Calculated properties

Formula; Symmetry; Case; Theory; Result
Rb₂SrCaAs₂; P4̄m2, no. 115; neutral Ca vacancy, 24 atoms per supercell, pure elements as reference; DFT (r2SCAN); defect formation energy 3.88 eV
ScPd2AgGa2; P-3m1; -; r2SCAN+D3(BJ); volume 16.0 Å³/atom